{"compound": "Rh–ring bond cleavage in Rh(cyclo[CCHCHCHCH])(CH2CHCHCH2)* on Rh(100) to give adsorbed Rh(CH2CHCHCH2) and adsorbed cyclo[CCHCHCHCH]", "method": "rev-vdW-DF2", "remark": "this method missed its lab check; an adsorbate's ring lies on the surface, and has nearly left its metal", "energy barrier for the surface reaction from the adsorbed initial state [eV]": 0.82}
{"compound": "the reaction NH3* → NH2* + H* on Ru(0001) precovered with 11.8 F per nm²", "system": "1.02 nm² cell", "method": "optB88-vdW//rev-vdW-DF2", "remark": "the same calculation in rev-vdW-DF2 missed its lab check on clean surfaces' barriers; the barrier may be too high, as the path starts above the reactants' lowest state", "energy barrier for the surface reaction from the adsorbed initial state [eV]": 2.64, "E_a of the reverse step, with the products adsorbed apart as the reference [eV]": 0.83, "transition-state energy referenced to the vapor-phase reactant [eV]": 0.48, "difference in gas-referenced transition-state energy between the covered and clean surfaces (covered − clean) [eV]": 0.37}
{"compound": "the reaction SiH2Br2* → SiH2Br* + Br* on Mo(321)", "method": "rev-vdW-DF2", "remark": "this method missed its lab check; it probably has a faster way to split; the saddle is mainly another motion than the bond's breaking; further bonds break past the saddle", "energy barrier for the surface reaction from the adsorbed initial state [eV]": 0.00, "transition-state energy referenced to the vapor-phase reactant [eV]": -1.01}
{"compound": "the reaction Ir(EtCp)(chd)* → Ir(cyclo[C(CHCH3)CHCHCHCH])(chd)* + H* on Ir(211) precovered with 1.6 (EtCp) per nm²", "system": "1.82 nm² cell, chd: 1,3-cyclohexadiene", "method": "RPBE//rev-vdW-DF2", "remark": "an adsorbate's ring lies on the surface, and has nearly left its metal; the reactant is unbound in this method, so this means little", "energy barrier for the surface reaction from the adsorbed initial state [eV]": 1.20}
{"compound": "the reaction SiHCl3* → SiHCl2* + Cl* on Si-terminated CoSi2(111) precovered with 1.3 iPr-amd per nm²", "system": "1.49 nm² cell, iPr-amd: N,N'-diisopropylacetamidinate", "method": "optB88-vdW//rev-vdW-DF2", "remark": "the same calculation in rev-vdW-DF2 missed its lab check on clean surfaces' barriers", "energy barrier for the surface reaction from the adsorbed initial state [eV]": 1.02, "E_a of the reverse step, with the products adsorbed apart as the reference [eV]": 1.91, "transition-state energy referenced to the vapor-phase reactant [eV]": 0.44}
{"compound": "reaction Ti(C6H6)2* → Ti(C6H6)* + C6H6* on Si-terminated C54-TiSi2(111) precovered with 1.7 C6H6 per nm²", "system": "1.82 nm² cell", "method": "r2SCAN+rVV10//rev-vdW-DF2", "remark": "the same calculation in rev-vdW-DF2 missed its lab check on clean surfaces' barriers; the path may rise further; only an estimate, as no saddle converged", "energy barrier for the surface reaction from the adsorbed initial state [eV]": 0.73}
{"compound": "dissociation of adsorbed CH3C(CH3)NCH into adsorbed CH3C(CH3)N and CH on the Al-terminated NiAl(100) surface", "method": "optB88-vdW//rev-vdW-DF2", "remark": "the same calculation in rev-vdW-DF2 missed its lab check; a structure isn't fully relaxed", "energy barrier for the surface reaction from the adsorbed initial state [eV]": 0.85}